- CuHg2InSe4 (Cm, #8): MACE-MPA-0 (machine-learned potential) wavenumber of the lowest-lying optical phonon at the Brillouin zone centre (negative if imaginary) 19.65 cm⁻¹
- WNi3 (P63/mmc, #194): EAM (force field) wavenumber of the lowest-lying optical phonon at the Brillouin zone centre (negative if imaginary) -90.03 cm⁻¹
- Mn2FeGa (F-43m): PBEsol (remark: doubtful) wavenumber of the lowest-lying optical phonon at the Brillouin zone centre (negative if imaginary) 196.8 cm⁻¹
- LaRhPdP2 (P4/nmm, #129): PET-OMAD-S (machine-learned potential) wavenumber of the lowest-lying optical phonon at the Brillouin zone centre (negative if imaginary) 77.32 cm⁻¹
- Sc3CoIn2 (P4/mmm, #123): PBEsol wavenumber of the lowest-lying optical phonon at the Brillouin zone centre (negative if imaginary) 74.68 cm⁻¹
- Ti2GaN (R3m, #160): PBEsol wavenumber of the lowest-lying optical phonon at the Brillouin zone centre (negative if imaginary) 121.2 cm⁻¹
- Hf2PtAu (P21/m, #11): PBEsol wavenumber of the lowest-lying optical phonon at the Brillouin zone centre (negative if imaginary) 50.17 cm⁻¹
- SrZnIn2Sn (I4mm, #107): PBEsol wavenumber of the lowest-lying optical phonon at the Brillouin zone centre (negative if imaginary) 22.18 cm⁻¹